Calculated properties

compound; case; method; remark; result
bare amorphous HfO2; etch step Cl2(g) → Cl (on 1 Hf and 1 O) + Cl (on 1 Hf) (Cl2 breaking its Cl-Cl bond), 1.19 nm² cell; r²SCAN+rVV10; one patch of a glass that a learned potential made; "zero-point correction to the activation barrier (from the adsorbed state) 0.00 eV; zero-point correction to the transition-state energy (relative to the separated reactants) 0.02 eV; zero-point correction to the adsorption energy before reaction 0.02 eV; zero-point correction to the reaction energy (from the separated reactants to the product) 0.04 eV"
hydroxylated monoclinic ZrO2(-111), with 4.5 bridging OH per nm²; "HfCl4 adsorbed on a full inhibitor layer of (dimethylamino)trimethylsilane (bound by SiMe3(NMe2) + H* → SiC3H9* + C2H7N; 3.0 per nm²), less one molecule per cell,, 1.33 nm² cell"; optB88-vdW//r²SCAN+rVV10; "not checked against measurements; includes a rearrangement of the surface"; molecular adsorption energy (negative if bound) -1.96 eV